Q: What does PET-OMat-S (machine-learned potential) give for Cr6FePt5 (Immm)?
A: The Hill shear modulus is 120.7 GPa, the Young's modulus E in the Hill approximation is 303.4 GPa, the Poisson's ratio (Hill) is 0.257, the isotropic aggregate VP is 5.101 km s⁻¹, the transverse sound velocity vt of the polycrystalline aggregate is 2.917 km s⁻¹ and the θD^el is 409.2 K.

Task: estimate the PET-OMat-S (machine-learned potential) result for Ba2 Sn1 Zn7 (P-4m2, no. 115).
Answer: Hill shear modulus 14.28 GPa, Young's modulus E in the Hill approximation 38.22 GPa, single-crystal elastic constant C11 66.28 GPa, single-crystal elastic constant C12 13.63 GPa, single-crystal elastic constant C13 36.70 GPa and single-crystal elastic constant C33 49.07 GPa